crystal; system; method; remark; log10 of the forward prefactor in s⁻¹ at 250 °C, with the adsorbed state as the initial state; log10 of the rate constant from the adsorbed state in s⁻¹ at 250 °C
amorphous SiO2 with 4.1 Si-CH3 per nm²; reaction MoCl5 → MoCl4* + Cl* (opening one of the surface's Si-O bonds), 1.45 nm² cell, gas at 10 Pa; transition-state theory on r²SCAN+rVV10; "this method missed its lab check on sticking probabilities; may include the release of crowding strain; one patch of a glass that a learned potential made; the slab may have a lower form; with estimated vibrations"; 11.4; -5.5
bare Ru(0001); "reaction Hf(NMe2)4 → Hf(NMe2)3* + NMe2* (Hf(NMe2)4 = tetrakis(dimethylamido)hafnium) at a full inhibitor layer of benzaldehyde (bound by benzaldehyde → C7H5O* + ½ H2; 2.5 per nm²), less one molecule per cell,, 1.57 nm² cell, gas at 10 Pa"; transition-state theory on r²SCAN+rVV10; "not checked against measurements; the inhibitors move aside, over an unknown barrier; with estimated vibrations"; 13.1; -0.4